DFT results

intermetallic HfZr$_2$Co$_3$ [P$\bar{3}$m1] / r2SCAN meta-GGA (remark: doubtful) / incompressibility 139 GPa
In$_6$P$_5$As [C2], (100) surface, 18.8 Å thick / r2SCAN meta-GGA / electron affinity 4.16 eV
intermetallic SrMg$_5$In$_6$ [Cmmm], (010) surface, 21.2 Å thick / vdW-DF3-opt2 (remark: doubtful) / electronic density of states near the Fermi level (within about 0.2 eV) 0.513 states/eV per atom
TiO (titanium monoxide) [P$\bar{6}$2m], $\mathrm{Rh_{Ti}}$ defect (3-fold site), 1/18 substitution / DFT (PBEsol) / substitutional energy 3.96 eV
cesium rubidium copper arsenide Cs$_3$RbCu$_2$As$_2$ [Pm], $\mathrm{Ba_{Rb}}$ defect, 1/4 substitution / mTASK (remark: doubtful) / net spin magnetization integrated over the cell 1 μ_B
SnCuYS3 [Ama2], cadmium replacing copper, 1 in 6 / DFT (PBEsol) / substitutional energy 1.26 eV
Ta5Mo2 [R-3m], Zr substituting for Ta (next to 4 Mo and 10 Ta), 20% Zr / rev-vdW-DF2 / electronic density of states near the Fermi level (within about 0.4 eV) 1.036 states/eV per atom
SnGe$_5$Te$_6$ [Pm], $\mathrm{Sb_{Ge}}$ defect (site 3 of 3), 1/10 substitution / DFT-LDA (remark: doubtful: it includes the strain energy of another functional's geometry) / substitutional energy 0.53 eV
titanium tantalum niobium carbide TiTa$_2$NbC$_4$ [P4/mmm], $\mathrm{Nb_{Ta}}^{×}$ defect, 32-atom supercell, referenced to the pure elements / r2SCAN meta-GGA / E$_f$ 0.16 eV
GdOCl [P4/nmm], (100) surface, 5.8 Å film / HSE03 / electron affinity 1.58 eV
Ca3PClIBr [Pmmm] / PET-OMAD-S (machine-learned potential) / incompressibility 38 GPa
MgYAuCu [F-43m], Ni substituting for Au, 1 in 8 / r2SCAN meta-GGA / electronic density of states near the Fermi level (within about 0.4 eV) 0.579 states/eV per atom
Pb$_2$Sb$_2$O$_4$ICl [Amm2] / AM05 / effective mass of electrons 0.36 m_0
zirconium tin sulfide ZrSnS$_4$ [P1], $\mathrm{Ga_{Sn}}$ defect (site 1 of 2), 1/4 substitution / r2SCAN+D3(BJ)-ATM / substitutional energy 0.81 eV
lead cadmium tin telluride Pb$_3$CdSnTe$_5$ [Cm], (010) surface, 4.5 Å thick / PET-OMat-S (machine-learned potential) / γ$_{surf}$ 0.11 J m⁻²
intermetallic Zr$_5$Pt$_3$ [P6$_3$/mcm], $\mathrm{Hf_{Zr}}$ defect (8-fold site), 1/20 substitution / DFT (PBEsol) / electronic density of states near the Fermi level (within about 0.4 eV) 1.081 states/eV per atom
calcium gold silicide CaAu$_2$Si$_2$, slab cut parallel to the (100) plane, approx. thickness 11 Å, Ni instead of the outermost Au / HSE06 hybrid DFT / computed VBM–CBM gap 0.00 eV
TiRu3Al2, (010) film, about 13 Å thick ({110} on the underlying cubic axes), with Ag for the outermost Al / WC / electronic density of states near the Fermi level (within about 0.2 eV) 0.972 states/eV per atom
NdRhSi3 [I4mm] / DFT (PBEsol) / total magnetic moment per atom 0.66 Bohr magnetons per atom
intermetallic Rh$_2$CuAl$_3$ [P2/m] / r2SCAN meta-GGA (remark: doubtful: the cells may differ in a second way, such as a distortion that only some of them made, so their differences needn't come from the stated change) / a 4.217 Å / c-axis length 6.666 Å
InGa$_3$Te$_3$Se [P3m1], $\mathrm{Bi_{Se}}$ defect, 1/4 substitution / DFT-LDA (remark: doubtful: it includes the strain energy of another functional's geometry) / substitutional energy 1.78 eV
Fe2Al [P-3m1] / MEAM (force field) / average volume per atom 12.4 Å3/atom
Cr$_2$In$_4$Se$_7$S [Cm] / r2SCAN meta-GGA / ΔH$_f$ -0.71 eV/atom
PuPt [Cmcm], neutral Pu vacancy, 24-atom cell / DFT (PBEsol) / average outward relaxation of the first-neighbor shell around the defect 0.049 Å / maximum displacement of a host atom from its unrelaxed position 0.135 Å
Zr2TiGe2 [P4/mbm], neutral Zr vacancy, 30-atom cell, from the pure elements / DFT (PBEsol) / E$_f$ 3.66 eV
silver copper oxide AgCuO$_2$ [P2$_1$/c], (010) surface, 6.5 Å thick / rev-vdW-DF2 / electron affinity 5.33 eV
intermetallic CoNi$_2$Cu [R$\bar{3}$m], (11$\bar{2}$0) surface, 4.9 Å thick / PBEsol+SOC (remark: doubtful: it includes the strain energy of another functional's geometry) / γ$_{surf}$ 2.51 J m⁻²
MgLa2Rh3Ge4 [P-4m2] / LAK / electronic density of states near the Fermi level (within about 0.4 eV) 0.580 states/eV per atom
Sn2GeSi4C3 [Cm] / HSE12 / computed VBM–CBM gap 0.00 eV
Y3Pd2Sn3 [P-62m], (10-10) surface, 6.5 Å film / vdW-DF2 (remark: doubtful: it includes the strain energy of another functional's geometry) / γ$_{surf}$ 0.91 J m⁻²
Sc$_8$AlInSe$_2$S$_4$ [C2/m] / HISS / computed VBM–CBM gap 0.00 eV
calcium palladium silicide Ca$_2$Pd$_3$Si [R$\bar{3}$m], $\mathrm{Ge_{Si}}$ defect, 1/4 substitution / HSE06 hybrid DFT / electronic density of states near the Fermi level (within about 0.4 eV) 0.241 states/eV per atom